Simulation summary

1. CeRb2S2Cl2 in I4/mmm, no. 139: HSE06 calculated band gap 1.45 eV
2. CuPuAsO in P4/nmm, no. 129: HSE06 calculated band gap 0.00 eV
3. Al2CuO4 in Cm, no. 8: HSE06 calculated band gap 0.77 eV
4. SnRh2Tl2O6 in C2/m, no. 12: r²SCAN calculated band gap 0.82 eV